DFT results

formula & space group & case & theory & remark & result \\
\hline
monoclinic HgCd$_2$Se$_3$ & Cc, No. 9 & biaxial ε$_∥$ = +1.5%, (001) plane & HSE06 hybrid DFT & - & theoretical lowest direct bandgap 0.832 eV; strain energy E$_s$ 3.304 meV per atom; mean biaxial stress (tension positive) 1.309 GPa \\
HfPbGe2O8 & Cmm2 & - & mBEEF & - & theoretical lowest direct bandgap 1.303 eV \\
rhombohedral Al$_3$In$_2$As$_3$P$_2$ & R3m, No. 160 & 4.5 GPa & DFT (PBEsol) & - & theoretical lowest direct bandgap 1.647 eV \\
tetragonal Sn$_2$CdCaP$_4$ & I-4, No. 82 & - & r²SCAN+D3(BJ)-ATM & - & theoretical lowest direct bandgap 1.165 eV \\
trigonal Ge$_2$Si & P-3m1, No. 164 & biaxial ε$_∥$ = +1.5%, (0001) plane & r²SCANh & - & theoretical lowest direct bandgap 0.936 eV \\
rhombohedral BiAlCd$_2$O$_6$ & R3, No. 146 & - & AM05 & - & theoretical lowest direct bandgap 0.439 eV \\
MgAs2S6 & C2/m & - & HSE06 hybrid DFT & doubtful: the k-points may have missed a band edge, or a crossing of bands & theoretical lowest direct bandgap 0.155 eV \\
trigonal CdKSbCl$_6$ & P312, No. 149 & biaxial ε$_∥$ = -2%, (0001) plane & HSE06 hybrid DFT & - & theoretical lowest direct bandgap 4.367 eV; strain energy E$_s$ 2.744 meV per atom; mean biaxial stress (tension positive) -0.682 GPa \\